Calculated properties

Pca2₁ ZrO2 with Sc on 12.5% and Mo on 6.25% of the cation sites, stress-free, one quasi-random Zr26Sc4Mo2O64 cell, single domain, axis 1 the long one and 3 along the polarization as counted from fluorite / DFT (LDA) (remark: not checked against measurements) / elastic stiffness C11: 352 GPa / elastic stiffness C22: 361 GPa / elastic stiffness C33: 358 GPa / elastic stiffness C23: 120 GPa / elastic stiffness C13: 107 GPa / elastic stiffness C12: 136 GPa
amorphous Ru36Mo24N40, melt-quenched / DFT-PBEsol (remark: some light atoms bonded to each other; not fully relaxed; a learned potential made the glass) / DOS(EF): 0.59 states/(eV atom)
clean Au(111), ordered monolayer of the phosphonic acid C18H39O3P (R-PO(OH)2 → RPO3* + H2, R = octadecyl), 4.58 molecules per nm², 1 per cell / rev-vdW-DF2 (remark: this kind of calculation missed its lab check; such tilts were far too large; without the herringbone reconstruction) / off-normal tilt of the molecular chains: 38 deg
SiHCl3/Si-terminated Mo3Si(110) with an F precoverage of 14.8 nm⁻², 1.35 nm² cell / rev-vdW-DF2 (remark: this method missed its lab check on clean surfaces; the surface itself rearranges; the layer rearranges into a lower form than its reference; may include a further rebuilding of the surface) / adsorption energy E_ads (negative = bound): -0.31 eV
rutile GeO2 in P42/mnm, As at the Ge position adjacent to Si at the Ge position, charge -1, atom: As with 6 O at 2.02 to 2.05 Å, part of the defect / PBEsol ΔSCF on r²SCAN geometries (remark: such values missed their lab check) / As 3d core-level binding energy shift relative to substitutional As on the Ge site in charge state +1: -2.59 eV
antiparallel bilayer of MoGe2N4 with its upper layer shifted 5/6 of the cell's long diagonal from AbBcBbA AcCbCcA stacking, sites lettered from the bottom, anions in capitals, AbBcBbA BaAcAaB is at 1/3 / r²SCAN+rVV10 (remark: not checked against measurements) / energy relative to the AbBcBbA BaAcAaB stacking: 77.33 meV per unit cell / vertical distance between the nearest atomic planes of adjacent layers: 3.175 angstrom
MgO in Fm-3m, B on Mg's site next to a vacancy of O, charge 0, Cs symmetry / HSE06 at r²SCAN's lattice / mean separation of the defect's boron atom from 2 neighbouring oxygen atoms: 1.497 angstrom
bare (110) surface of NiAl, ordered monolayer of the phosphonic acid C4H11O3P (R-PO(OH)2 → RPO3H* + ½ H2, R = butyl) / r²SCAN+rVV10 on rev-vdW-DF2 geometries (remark: not checked against measurements; a small difference, which magnifies errors) / energy change per molecule added on taking the packing density from 3.46 to 4.33 per nm² (negative if energy is released): -2.9 eV
MFM capacitor at V = 0 (film: Pca21 Hf0.5Zr0.5O2 (001), both electrodes: TaN (111) with Ta termination), 8 cation planes thick, ordered alloy, rock-salt TaN strained to fit the film, abrupt single-domain model, polarization counted from cubic fluorite, with 1 O removed for each outermost cation at its top interface, polarized away from the top interface / LDA on r²SCAN+rVV10 geometries (remark: not checked against measurements) / out-of-plane electric field Ez inside the film (negative if antiparallel to P): 1.9 MV/cm
amorphous In-Zn mixed oxide with a molar In-to-Zn ratio of 1:2, O atom (bonded to 4 In; 3.43 Å from the defect) at an O vacancy holding two H (charge 0; as two H on metals; the missing O was bonded to 2 In and 2 Zn; nearest metals Zn at 1.9 Å, In at 2.4 Å, Zn at 2.6 Å, In at 2.8 Å and Zn at 3.0 Å) / DFT-r2SCAN (remark: not checked against measurements; a learned potential made the glass; with the core hole its sign may differ) / initial-state chemical shift of the O 1s binding energy from its mean in the defect-free film: -0.07 eV / defect-induced initial-state shift in the O 1s binding energy of the same atom: 0.02 eV
a single Mg adatom at a close-packed step of Ta(110) / RPBE / adsorption energy difference between the foot of the step and the terrace (step minus terrace, negative if the step is favored): -0.396 eV
amorphous In-Ga mixed oxide with a molar In-to-Ga ratio of 1:5, O atom (bonded to 3 Ga; 3.69 Å from the defect) at an O vacancy holding one H (charge -1; as H on metal; the missing O was bonded to 1 In and 2 Ga; nearest metals Ga at 1.3 Å, Ga at 2.0 Å, In at 2.2 Å, Ga at 3.5 Å and Ga at 3.6 Å) / LAK on r²SCAN geometries (remark: such values missed their lab check; a learned potential made the glass; metals trap two of the electrons, and in HSE06 such forms are almost never as stable as charge +1) / NQCC C_Q for ¹⁷O: 4.31 MHz
Ni3Al in Pm-3m, nickel atoms randomly occupying aluminum lattice sites, 12.0 per 100 lattice sites, or 48% of the Al sites, begun with parallel moments, atoms at rest, averaged over directions / r²SCAN + Kubo-Greenwood on PBEsol geometries (remark: spin-orbit coupling, which is left out, would probably raise it; any ferromagnetism of this host is weak, and may not be real; this functional tends to overestimate metals' moments) / spin-up residual resistivity (spin parallel to the initial moments): 32 μΩ cm / ρ0↓ (↓ = spin antiparallel to the starting moments): 100 μΩ cm
amorphous In2O3, O atom (bonded to 4 In; 3.69 Å from the defect) at interstitial H (charge +1; as a hydroxyl; nearest metals In at 2.6 Å, In at 2.7 Å, In at 2.8 Å, In at 2.9 Å and In at 2.9 Å) / DFT-r2SCAN (remark: not checked against measurements; a learned potential made the glass; without the cell's charged background, about 0.2 eV higher per unit of positive charge; with the core hole its sign may differ) / initial-state chemical shift of the O 1s binding energy from its mean in the defect-free film: 0.36 eV / defect-induced initial-state shift in the O 1s binding energy of the same atom: 0.11 eV
isolated C atom on unsupported monolayer MoS2 (1H phase) with one upper-surface S vacancy / rev-vdW-DF2 on r²SCAN+rVV10 geometries (remark: barely checked against measurements; a lower site may be missing) / E(host) + E(free atom) − E(host + atom) at the lowest-energy site: 6.95 eV
4H-SiC in P63mc, vacancy of C next to interstitial H, on the quasi-cubic site of C, net spin 1 μB at charge +2 and 0 μB at charge +1, in a metastable form at charge +2 / HISS (remark: one charge is never the lowest (negative U); other motions may carry the capture; one vibration describes it poorly; such barriers missed their lab check, and real ones can be far lower) / Marcus barrier height for electron trapping at the defect with charge +2: 0.84 eV